When a Si dangling bond (backed by three N) with added OH (charge 0; 1.4 Å into the amorphous Si3N4 from the interface at the N face (000-1) of GaN; nearest its centre are O at 0.5 Å, H at 1.0 Å and Si at 1.3 Å) in a stack of GaN with Si3N4 films on its polar faces is calculated with PBEsol on HSE06 geometries (remark: atoms' shifts narrowly missed their lab check; one small model of the interface), the initial-state Si 2p binding-energy shift caused by the defect (mean over 2 atoms 3.1 Å from the defect's centre) is 0.04 eV, the initial-state N 1s binding-energy shift caused by the defect (one atom 3.1 Å from the defect's centre) is 0.17 eV, the initial-state Ga 2p binding-energy shift caused by the defect (one atom 3.1 Å from the defect's centre) is -0.08 eV, the initial-state N 1s binding-energy shift caused by the defect (one atom 3.2 Å from the defect's centre) is -0.27 eV, the initial-state Si 2p binding-energy shift caused by the defect (one atom 3.2 Å from the defect's centre) is 0.03 eV and the initial-state Ga 2p binding-energy shift caused by the defect (one atom 3.5 Å from the defect's centre) is -0.03 eV.